Within PBE, neutral vanadium on the Nb site in VNbC (P3m1) (relative to the pure elements, supercell of 27 atoms) (remark: doubtful: it includes the strain energy of another functional's geometry) is found to have an E_form of -0.07 eV.
Within PBEsol, a (100)-oriented surface of Si3C2Ge (I-4m2) (8.1 Å slab) is found to have a mean nearest-neighbor separation of 1.950 angstrom, a film thickness (nucleus to nucleus) of 8.021 angstrom and a smallest interatomic separation of 1.806 angstrom.
Within LDA, a (111)-oriented surface of L12 Ni3Mn (Pm-3m) (8.1 Å slab) (remark: doubtful: it includes the strain energy of another functional's geometry) is found to have a surface energy per unit area of 2.68 J m-2.
A two-dimensional crystal of WNbSe4 (Cm) (2L) was studied in PBE+D3(BJ), where its electronic density of states near the Fermi level (within about 0.2 eV) equals 0.539 states/eV per atom.